First-principles data

carbon in Fd-3m, substitutional Ga, lowest-energy configuration for each charge state / HSE06 / E<sub>f</sub>(strained) − E<sub>f</sub>(unstrained) for q = +1 at E<sub>F</sub> = E<sub>VBM</sub>, hydrostatic ΔV/V<sub>0</sub> = -1.5% 477 meV / E<sub>f</sub>(strained) − E<sub>f</sub>(unstrained) for q = +1 at E<sub>F</sub> = E<sub>VBM</sub>, hydrostatic ΔV/V<sub>0</sub> = +1.5% -466 meV / formation energy shift for q = +1 at E<sub>F</sub> = E<sub>V</sub> under -2% in-plane biaxial strain on (001), energetically preferred orientation 1104 meV / formation energy at -1% strain under [110] uniaxial stress relative to the unstrained crystal, charge state +1, energetically most favourable orientation, Fermi level at the valence band maximum 286 meV / formation energy at +1% strain under [110] uniaxial stress relative to the unstrained crystal, charge state +1, energetically most favourable orientation, Fermi level at the valence band maximum -268 meV
gaseous GeCl3(acac)⁻, doublet, anion of: (acetylacetonato)trichlorogermane / ωB97X-D3(BJ) / min. Ge-Cl distance (centre to ligand) 2.198 Å / longest Ge–Cl distance from the central atom to a ligand 2.266 Å / min. Ge-O distance (centre to ligand) 1.808 Å / longest Ge–O distance from the central atom to a ligand 1.859 Å / narrowest Cl–Ge–Cl angle 90 deg / θ<sub>max</sub>(Cl–Ge–Cl) 120 deg
IGZO in P2/m, defect pair of the In vacancy and antisite Ga on the Zn sublattice, Ga and Zn ordered in rows, charge -1, spin 1/2, on the In site with 6 O at a mean 2.19 Å, about Cs symmetry, nucleus: In with 6 O at 2.15 to 2.21 Å, 3.83 Å from the atom with the most spin / HSE06 (remark: the isotropic part lacks core polarization) / ¹¹⁵In HFC tensor principal value closest to zero -1.51 MHz / principal ¹¹⁵In hyperfine coupling constant of intermediate magnitude -2.64 MHz / principal ¹¹⁵In hyperfine coupling constant of largest magnitude -2.72 MHz
reaction Cu(acac)2* → Cu(acac)* + acac* on Al-terminated θ-CuAl2(001) precovered with 1.6 acac per nm², 1.83 nm² cell, acac: acetylacetonate / r²SCAN+rVV10//rev-vdW-DF2 (remark: the same calculation in rev-vdW-DF2 missed its lab check on clean surfaces' barriers; the barrier may be far too high, as the path may not begin at the reactant's lowest pose; the saddle has no imaginary mode on a rigid slab; the surface itself rearranges) / apparent activation energy relative to the gas-phase reactant -3.60 eV
Σ9 (111)/(-1-15)[1-10] asymmetric tilt grain boundary in CsCl-type NiAl / RPBE (remark: not checked against measurements) / work of separation 3.04 J/m2
amorphous Si<sub>3</sub>N<sub>4</sub> surface with 4.3 NH<sub>2</sub> nm⁻² and 4.3 NH nm⁻², MoCl5 adsorbed on a full inhibitor layer of acetylacetone (enol) (bound by Hacac + NH2* → C5H7O2* + NH3; 3.4 per nm²), 1.16 nm² periodic slab model / rev-vdW-DF2//r²SCAN+rVV10 (remark: not checked against measurements; one patch of a glass that a learned potential made; the slab has a lower form) / E<sub>ads</sub> of the molecule (negative = bound) -1.34 eV
gaseous ZrHF2⁻, singlet, anion of: difluorohydridozirconium / r²SCAN-D4//ωB97X-D3(BJ) / singlet–triplet electronic energy gap (E<sub>T</sub> − E<sub>S</sub>) 0.11 eV
monoclinic hafnium oxide, Al dopant on a Hf site, charge 0, spin 1/2, about C1 symmetry, nucleus: O with 1 Al at 2.10 Å and 2 Hf at 2.29 Å, with the most spin / HSE06 (remark: a lower, rearranged state exists) / PAW-sphere p spin population of the atom 0.693 electrons
wet-etch step in which aqueous OH⁻ breaks the Si-N bond of the SiCN cluster model Si(NH<sub>2</sub>)<sub>3</sub>-NHCH<sub>3</sub>, 3 added explicit waters, c(etchant) = 1 mol/L, along the associative path / LC-ωPBE-D3(BJ)/SMD//B3LYP-D4 (remark: this method missed its lab check; ωB97M-V's Si-N barriers are far below those from measured etch rates) / ΔG‡ at 25 °C (maximum rise in G from the reactants or any prior minimum) 82.6 kJ/mol / log10 of the reaction rate per bond in 1/s from the Eyring equation at 25 °C with 1 M etchant -1.7
MoCl<sub>4</sub>* + B* → MoCl<sub>3</sub>* + BCl* on Mo(110) / optB88-vdW//rev-vdW-DF2 (remark: the same calculation in rev-vdW-DF2 missed its lab check; further bonds break past the saddle) / activation energy E<sub>a</sub> (reference: reactants adsorbed separately) 1.01 eV
surface reaction AlH(CH<sub>3</sub>)<sub>2</sub>Cl_ads → AlH(CH<sub>3</sub>)<sub>2</sub>_ads + Cl_ads on Al<sub>3</sub>Sc(111), Al/Sc termination / r²SCAN+rVV10//rev-vdW-DF2 (remark: the same calculation in rev-vdW-DF2 missed its lab check; no saddle, as the path falls straight to the products) / ΔE<sub>max</sub> of the proposed path vs. adsorbed reactant 0.12 eV
TiSi2 in Fddd, C54 structure, axes b < a < c, in shear on (011) along [0-11], other stresses relaxed / r²SCAN (remark: this method missed its lab check) / ideal shear strength (first maximum of the true stress) 21.0 GPa / ratio of ideal shear strength to shear modulus 0.149
a parallel bilayer of H-MoTe2 sliding from AbA BcB to AbA CaC stacking, under a vertical pressure of 2 GPa, sites lettered from the bottom, anions in capitals / LDA (remark: not checked against measurements) / lattice constant set equal to that of the freestanding monolayer 3.465 Å / electrostatic potential step change (top − bottom, in vacuum) 193.5 mV / switchable 2D polarisation (half the magnitude of the change in vertical dipole per unit area) 0.857 pC/m / energy barrier to lateral sliding of the layers 48.33 meV per unit cell / interlayer sliding barrier per unit area 4.649 meV/Å^2 / max. interlayer shear stress 1177 MPa
CH<sub>3</sub>OH* + Cl* → CH<sub>3</sub>O* + HCl* on Rh(111) / optB88-vdW//rev-vdW-DF2 (remark: not checked against measurements) / reaction energy relative to isolated adsorbed species, without coadsorbate interactions 1.28 eV
*Ru(CH<sub>2</sub>CHCH<sub>2</sub>) → *Ru + *CH<sub>2</sub>CHCH<sub>2</sub> on Ru(0001) / r²SCAN+rVV10//rev-vdW-DF2 (remark: this method puts whole depositions too far uphill) / reaction energy relative to isolated adsorbed species, without coadsorbate interactions -0.15 eV
decomposition of adsorbed SiCl<sub>2</sub>N(C(CH<sub>3</sub>)(NCH(CH<sub>3</sub>)<sub>2</sub>))(CH(CH<sub>3</sub>)<sub>2</sub>) to adsorbed N,N'-diisopropylacetamidinate and adsorbed SiCl<sub>2</sub> on the silicon-terminated (111) surface of NiSi<sub>2</sub>, iPr-amd: N,N'-diisopropylacetamidinate / rev-vdW-DF2 (remark: not checked against measurements) / reaction energy relative to isolated adsorbed species, without coadsorbate interactions -0.10 eV
silicon in Fd-3m, brittle cleavage along a (111) sheet of Sn solutes occupying Si lattice sites, Sn areal density 1.95 nm⁻², i.e. 1 per 4 in-plane primitive cells, uncharged cell, interlayer spacing 2.36 Å at the cut / r²SCAN+rVV10 on r²SCAN geometries (remark: not checked against measurements; may depend on the slab's thickness; less certain, as the guest may lift the face's reconstruction) / change in relaxed work of separation per Sn atom (bulk-to-surface segregation energy, negative if embrittling) -0.75 eV / relative change in relaxed work of separation with respect to the pure crystal -7.1 % / ideal work of separation to form two relaxed surfaces 3.07 J/m2
oxygen interstitial (O_i) in amorphous In-Ga oxide with In:Ga = 1:2, averaged across sites / r²SCAN (remark: a learned potential made the glass; not checked against measurements, and a related check on crystals missed; the RPA puts such levels lower in energy) / charge-state transition level (2−/0) under the CBM 1.09 eV
CHCCHCHC(a) → CCHCHC(a) + CH(a) on the tungsten (110) surface / r²SCAN+rVV10//rev-vdW-DF2 (remark: not checked against measurements) / reaction energy relative to isolated adsorbed species, without coadsorbate interactions -0.53 eV
decomposition of surface-bound BHCl to surface-bound BH and chlorine adatom on Ir(111) / r²SCAN+rVV10//rev-vdW-DF2 (remark: the same calculation in rev-vdW-DF2 missed its lab check) / forward barrier E<sub>a</sub>,fwd, referenced to the adsorbed reactant 0.09 eV
gas-phase dissociative ionization e⁻ + GeMe3(OSiH3) → GeMe3⁺ + SiH3O + 2 e⁻ / ωB97M-V//ωB97X-D3(BJ) (remark: not checked against measurements) / 0 K thermochemical limit for the reaction 11.03 eV
amorphous In-Ga-Zn oxide (In:Ga:Zn = 2:2:1), O atom (bonded to 3 In and 1 Ga at 1.88 to 2.48 Å), defect-free, quenched sample 5 / r²SCAN with semicore states (remark: such values missed their lab check; a learned potential made the glass) / oxygen-17 quadrupolar coupling C_Q -3.66 MHz
dissociation of adsorbed Ta(NH<sub>3</sub>)F to adsorbed TaF and NH<sub>3</sub> on N-terminated ε-TaN(10-11) / RPBE//rev-vdW-DF2 (remark: the barrier may be too low, as DFT didn't follow the whole path; the saddle is mainly another motion than the bond's breaking) / forward barrier E<sub>a</sub>,fwd, referenced to the adsorbed reactant 0.42 eV
ruthenium aluminide in Pm-3m, substitutional V on the Ru sublattice at an anti-phase boundary on (112), shift vector 1/2[11-1], laterally offset from the ideal fault structure / PBEsol on r²SCAN geometries (remark: not checked against measurements; the guest's magnetic state differs between sites; this method finds another magnetic state) / E<sub>seg</sub> at the site nearest the fault plane, negative for binding -1.284 eV